Calculated properties

formula	symmetry	method	remark	ΔE_mix vs. C2/m NiTeBr and C2/m AlTeBr [meV/atom]
Al3NiTe4Br4	P1	DFT-LDA	doubtful: it includes the strain energy of another functional's geometry	13.55